Calculations on KLaCdBr6 in P-31c with r²SCAN+rVV10 shifted to the HSE06 gap yield a refractive index at 589 nm (across c) of 1.86 and a refractive index at 589 nm (along c) of 1.83.
Calculations on C<sub>18</sub>H<sub>12</sub>O<sub>14</sub>Yb<sub>2</sub> in P-1 with r²SCAN+rVV10 shifted to the HSE06 gap yield a refractive index at 589 nm (at 31° from b) of 1.59, a refractive index at 589 nm (at 30° from a) of 1.63 and a refractive index at 589 nm (at 46° from c) of 1.75.
With r²SCAN+rVV10 shifted to the HSE06 gap, we obtain for HgNa<sub>4</sub>Br<sub>4</sub> in I4/m a refractive index at 589 nm (across c) of 1.79 and a refractive index at 589 nm (along c) of 1.75.
With r²SCAN shifted to the HSE06 gap, we obtain for V<sub>2</sub>MgCu<sub>2</sub>O<sub>8</sub> in C2/m a refractive index at 589 nm (at 6° from a) of 1.98, a refractive index at 589 nm (nearly perpendicular to the ab plane) of 2.15 and a refractive index at 589 nm (along b) of 2.21.
Calculations on K₃SmP₂O₈ in P2₁/m with r²SCAN shifted to the HSE06 gap yield a refractive index at 589 nm (at 21° from a) of 1.65, a refractive index at 589 nm (along b) of 1.65 and a refractive index at 589 nm (at 22° from c) of 1.66.
With r²SCAN+rVV10 shifted to the HSE06 gap, we obtain for GaAuSe<sub>2</sub> in Cc a refractive index at 589 nm (at 30° from c) of 3.11, a refractive index at 589 nm (along b) of 3.22 and a refractive index at 589 nm (at 12° from a) of 3.28.
Calculations on Fr2MnSe2 in Ibam with r²SCAN+rVV10 shifted to the HSE06 gap yield a refractive index at 589 nm (along a) of 2.18, a refractive index at 589 nm (along b) of 2.18 and a refractive index at 589 nm (along c) of 2.31.
With r²SCAN+rVV10 shifted to the HSE06 gap, we obtain for C9H21Bi in Pc a refractive index at 589 nm (along b) of 1.77, a refractive index at 589 nm (at 7° from a) of 1.79 and a refractive index at 589 nm (nearly perpendicular to the ab plane) of 1.80.
Calculations on KAuBrCl2 in C2/m with r²SCAN+rVV10 shifted to the HSE06 gap yield a refractive index at 589 nm (at 12° from c) of 2.30, a refractive index at 589 nm (at 12° from a) of 2.00 and a refractive index at 589 nm (along b) of 4.22.
With r²SCAN+rVV10 shifted to the HSE06 gap, we obtain for AlTlTe<sub>2</sub> in C2/m a refractive index at 589 nm (at 9° from a) of 3.59, a refractive index at 589 nm (along b) of 3.60 and a refractive index at 589 nm (nearly perpendicular to the ab plane) of 3.76.
With r²SCAN+rVV10 shifted to the HSE06 gap, we obtain for C<sub>22</sub>H<sub>16</sub>O in P-1 a refractive index at 589 nm (nearly perpendicular to the bc plane) of 1.69, a refractive index at 589 nm (at 10° from b) of 2.10 and a refractive index at 589 nm (at 9° from c) of 2.54.
With r²SCAN shifted to the HSE06 gap, we obtain for ZnCs₃H₅ in I4/mcm a refractive index at 589 nm (across c) of 1.79 and a refractive index at 589 nm (along c) of 1.81.